Calculated properties

Q: What does PBEsol0 give for Na4SiGeS6 [Cm]?
A: The calculated bandgap is 4.07 eV.

Q: What does PBE give for GeBi2S2Te2 [R-3m] (remark: doubtful: the gap is so narrow that the bands may be crossed or inverted)?
A: The calculated bandgap is 0.09 eV.

Q: What does LDA give for InGaS2 [P63mc]?
A: The calculated bandgap is 0.76 eV.

Task: estimate the PBE0@PBE result for GeSiN2O [P21].
Answer: calculated bandgap 5.97 eV

Q: What does HSE06 give for HfZrS2Se2 [C2]?
A: The calculated bandgap is 2.45 eV.

Task: estimate the BLYP result for the (001) surface plane of rutile vanadium dioxide [P42/mnm] (d_slab = 7.1 Å).
Answer: calculated bandgap 0.00 eV
When bulk VO2 (phase not stated) is measured, the optical gap is 0.6 eV (semiconducting low-temperature phase, approximate, gradual absorption edge, optical absorption).

Task: estimate the LDA result for the (001) surface plane of low cristobalite (silica) (d_slab = 7.1 Å).
Answer: calculated bandgap 3.46 eV
When bulk SiO2 (quartz, P3121) is measured, the band gap is 9.0 eV (approximate).

Task: estimate the r2SCAN result for a two-dimensional crystal of Al2Ga2Te2SeS.
Answer: calculated bandgap 1.51 eV